intermediate in the aqueous oxidation of the Ge-H bond of Ge(SiH3)(OH)2-H (a cluster model of SiGe) by H2O2, 3 further explicit waters, etchant at 1 mol/L, multistep oxidation; at this point: adduct by ωB97M-V/SMD//B3LYP-D4 => Ge-H Wiberg bond order (bond to the leaving group) 0.89, intrinsic atomic orbital charge on the central Ge 0.98 e, intrinsic atomic orbital charge on the leaving H -0.12 e